Formula  System  Functional  Remark  Core-level O 1s binding energy (from the vacuum level of the adsorbate-free surface, calibrated to one measured line) [eV]  Core-level O 1s binding-energy shift (relative to the substrate's own line) [eV]  Initial-state part of the O 1s shift (relative to the substrate's own line) [eV]  Final-state (screening) part of the O 1s shift (relative to the substrate's own line) [eV]
amorphous HfO2 surface with OH at an areal density of 6.7 nm⁻²  surface O atom (bonded to Hf, and to Zr of the adsorbate; level with the adsorbate-free surface's top heavy atom) beside the adsorbed product of the step O-H* + ZrCl4 → O-ZrCl3* + HCl, coverage 0.84 per nm²  r2SCAN ΔSCF on r2SCAN+rVV10 geometries  its lab check passed, but had no case like this; one small patch, and a learned potential made the glass; the product may have lower forms  534.73  0.39  0.21  0.18